Simulation summary

compound, space group, system, functional, remark, result
GaN, -, "copper-for-gallium substitution (CuGa), charge -1, spin 1/2, about Cs symmetry, nucleus: Ga with 4 N at 1.92 to 1.97 Å, 3.14 Å from the atom with the most spin, mean of 2 alike", PBEsol on HSE06 geometries, not a gapped ground state in this method, quadrupole coupling eQVzz/h of ⁶⁹Ga -8.88 MHz; net spin on the atom (in its Voronoi cell) 0.002 electrons
monoclinic InGaZnO4, "P2/m, monoclinic", "aluminum–oxygen defect pair (Al_Ga–O_i), Ga and Zn ordered in rows, charge +1, spin 1/2, about Cs symmetry, nucleus: Ga with 5 O at 1.89 to 2.06 Å, 4.28 Å from the atom with the most spin", HSE, -, quadrupole coupling eQVzz/h of ⁶⁹Ga 14.2 MHz; field-gradient asymmetry η 0.05; net spin on the atom (in its Voronoi cell) 0.000 electrons